Computed values

formula	space group	system	theory	theoretical density [g/cc]	nearest-neighbor distance averaged over all atoms [Å]	lattice constant a [Å]	c [Å]	avg. distance from Al to its 4 NNs [Å]	avg. distance from Ga to its 4 NNs [Å]
CuAu-ordered AlGaN2	P-4m2	1 + 1 superlattice	r2SCAN	4.754	1.906	3.138	4.423	1.892	1.948